PbAl2ZrO6 [R32] by DFT (PBEsol) => energy of formation -2.62 eV per atom
monoclinic Hf3 O11 Sr4 Ti1 [No. 6] by HSE06 hybrid DFT => energy of formation -3.24 eV per atom
monoclinic Ga4 La3 Sn2 [No. 12] by SCAN+rVV10 (remark: doubtful: it includes the strain energy of another functional's geometry) => energy of formation -0.84 eV per atom
hexagonal C1 Cd1 Cs1 F1 O3 [No. 187] by r2SCAN meta-GGA => energy of formation -1.85 eV per atom
NbAu6Ni [P4/mmm] by WC (remark: doubtful: it includes the strain energy of another functional's geometry) => energy of formation 0.15 eV per atom
rhombohedral B4 Mo1 Nb2 Zr1 [No. 166] by PET-OMAD-S (machine-learned potential) => energy of formation -0.47 eV per atom
SnTiSSe3 [Pm] by vdW-DF2 (remark: doubtful: it includes the strain energy of another functional's geometry) => energy of formation -0.67 eV per atom
KGaGeO4 [I-4] by RPA@r²SCAN (remark: doubtful: it includes the strain energy of another functional's geometry) => energy of formation -2.04 eV per atom